Simulation summary

- bare anatase TiO2(101), ordered monolayer of the thiol C7H8S (R-SH → RS* + H*, R = benzyl, H* on a surface anion): rev-vdW-DF2 (remark: not checked against measurements; a small difference, which magnifies errors; at one density or more, protons moved, so the layer isn't quite the equation's product) energy change per molecule added on taking the packing density from 2.58 to 3.45 per nm² (negative if energy is released) -1.1 eV, energy change per molecule added on taking the packing density from 3.45 to 5.17 per nm² (negative if energy is released) -0.5 eV
- a shorted capacitor of wurtzite Al0.67Sc0.33N (0001) between Ti-ended TiN(111) electrodes, 8 cation planes thick, ordered alloy with zigzag chains of the rarer cation, rock-salt TiN strained to fit the film, single domain, with In in place of all the outermost cations at its top interface, polarized away from the top interface, at the interface that the polarization points toward: r2SCAN+rVV10 (remark: not checked against measurements; the electrode is strained by up to 5.6%; an interface reacted) interface distance d from the film's terminal cations to the electrode's first atomic layer 2.59 angstrom, buckling of the interfacial electrode plane 0.24 angstrom, Bader charge summed over the near half of the electrode, per interface area 0.15 e/nm², average Bader charge per N atom in the film's outermost N layer -2.23 e, maximum vertical offset Δz of the film's N from its outermost cations (positive toward the electrode) -0.48 angstrom
- NH3* → NH2* + H* on Ir(111) already carrying 9.7 × 10¹⁴ O adatoms/cm², 1.03 nm² cell: optB88-vdW//rev-vdW-DF2 (remark: the same calculation in rev-vdW-DF2 missed its lab check on clean surfaces' barriers; the layer rearranges into a higher form than its reference, and a lower one may exist; the barrier may be too high, as the path starts above the reactants' lowest state; the search may have missed a lower arrangement of the layer) forward barrier E_a,fwd, referenced to the adsorbed reactant 1.93 eV, reverse reaction barrier with respect to separately adsorbed products 0.36 eV
- amorphous Ga-Zn oxide (Ga:Zn = 5:1), Ga atom (neighbours O at 1.87, 1.88 and 1.91 Å; nearest metal Zn at 2.96 Å; 1.92 Å from the defect) with the most spin in its sphere at an O vacancy holding one H (charge 0; as H on metal; the missing O was bonded to 2 Ga and 2 Zn; nearest metals Zn at 1.8 Å, Ga at 1.9 Å, Ga at 2.0 Å, Zn at 2.2 Å and Ga at 3.3 Å): r²SCAN (remark: a learned potential made the glass; it may ionize in a larger cell; this form is never the stable one in HSE06) spin-up minus spin-down s-electron count in the atomic PAW sphere 0.196 electrons, n_p↑ − n_p↓ within the atomic PAW sphere 0.121 electrons, net spin of d character in the atom's projector augmented-wave sphere 0.003 electrons
- AlSb (aluminum antimonide), Ti substituting for Al, charge -1, 2 unpaired electrons, no free-carrier scattering, 1e20 defects/cm³: PBEsol (partly with r2SCAN force constants) + T-matrix and Boltzmann transport (remark: the same calculation in r2SCAN missed its lab check on dopants that give free carriers; the defect's scattering is probably a little low; leaves out scattering by the defect's spin or reorientation) average rate of phonon scattering by defects at 0.5 THz from bond-stiffness changes alone 0.15 ns⁻¹, average rate of phonon scattering by defects at 1 THz from bond-stiffness changes alone 4.7 ns⁻¹, average rate of phonon scattering by defects at 1.5 THz from bond-stiffness changes alone 88 ns⁻¹, average rate of phonon scattering by defects at 2 THz from bond-stiffness changes alone 56 ns⁻¹, average rate of phonon scattering by defects at 3 THz from bond-stiffness changes alone 12 ns⁻¹
- amorphous In-Ga-Zn oxide (In:Ga:Zn = 3:1:2), O atom (bonded to 1 In and 2 Ga; 2.69 Å from the defect) at an O vacancy holding one H (charge -1; as H on metal; the missing O was bonded to 1 In and 2 Zn; nearest metals Zn at 1.8 Å, In at 1.9 Å, Zn at 1.9 Å, In at 3.1 Å and Ga at 3.5 Å): LAK on r2SCAN geometries (remark: such values missed their lab check; a learned potential made the glass; it may ionize in a larger cell; metals trap two of the electrons, and in HSE06 such forms are almost never as stable as charge +1) ¹⁷O QCC (C_Q) 4.37 MHz
- monoclinic ZrO2(-111) hydroxylated to 4.5 bridging OH/nm², reaction O-AlMe(OiPr)* + H2O → O-Al(OH)(OiPr)* + CH4 (co-reactant's ligand exchange; following O-H* + AlMe2(OiPr) → O-AlMe(OiPr)* + CH4; the grafted Al is bonded to two O of the surface), 1.33 nm² cell: HSE06-D3(BJ)//r2SCAN+rVV10 (remark: not checked against measurements; includes a rearrangement of the surface) E_ads before reaction (negative = bound) -1.24 eV
- zinc-blende Si0.5Ge0.5, complex of a Si-site vacancy and the O interstitial, an ordered alloy, net spin 1 μB at charge -1 and 0 μB at charge -2: HSE (remark: the same atoms are lower as another defect; such values missed their lab check) Franck–Condon relaxation energy in charge state -1 after a vertical transition from charge state -2 0.15 eV, S (q = -1, from the q = -2 geometry) 10, effective phonon energy at charge -1, -1/-2 configuration coordinate 15 meV, Franck–Condon relaxation energy in charge state -2 after a vertical transition from charge state -1 0.15 eV, S (q = -2, from the q = -1 geometry) 10, effective phonon energy at charge -2, -1/-2 configuration coordinate 15 meV
- first transition state for cleavage of the Zr–O bond in the ZrO2 cluster model Zr(OH)3-OZr(OH)3 by HF2⁻ in aqueous solution, 4 further explicit waters, etchant at 1 mol/L, a path on which the metal first binds the new group; at this point: Zr-F forms: ωB97M-V/SMD//B3LYP-D4 Zr-O Wiberg bond order (bond to the leaving group) 0.47, intrinsic atomic orbital partial charge on the central zirconium atom 1.73 e, leaving-oxygen IAO charge -0.83 e, Wiberg bond index of the forming Zr–F bond 0.16
- reaction 2 Ru(Me-amd)2(CO)2(g) + 3 SiH3N(CH3)2(g) → Ru2Si3(s) + 4 CH3NCCH2(g) + 3 CH3NCH2(g) + 4 HCN(g) + 4 CO(g) + 12 H2(g), Me-amd: N,N'-dimethylacetamidinate: rev-vdW-DF2 (remark: this method missed its lab check, putting depositions too far uphill) ΔE_rxn (electronic) 18.83 eV, Gibbs reaction energy at 200 °C, all gases at 1 bar each 1.42 eV, Gibbs reaction energy at 300 °C, all gases at 1 bar each -1.60 eV, Gibbs reaction energy at 400 °C, all gases at 1 bar each -4.65 eV
- the gas-phase protolysis WF6 + HBr → WBrF5 + HF: transition-state theory with Eckart tunneling on CCSD(T)//ωB97X-D3(BJ) (remark: the same calculation in ωB97M-V missed its lab check on rates; part of the path wasn't followed, so the barrier may be higher; its basis overbinds saddles with such heavy atoms, so the barrier is probably too low) log10(k_∞/cm³ molecule⁻¹ s⁻¹) at 100 °C -28.5, log10(k_∞/cm³ molecule⁻¹ s⁻¹) at 200 °C -25.2, log10(k_∞/cm³ molecule⁻¹ s⁻¹) at 300 °C -23.0, log10(k_∞/cm³ molecule⁻¹ s⁻¹) at 400 °C -21.4
- CF2 adsorbate on a clean InAs(110) substrate, coverage 0.64 per nm², intact: r2SCAN+rVV10 (remark: a bond of the surface opens) shortest bond from adsorbate C to surface In 2.20 angstrom, shortest bond from adsorbate C to surface As 2.04 angstrom, largest change in C-F bond length on adsorption 0.096 angstrom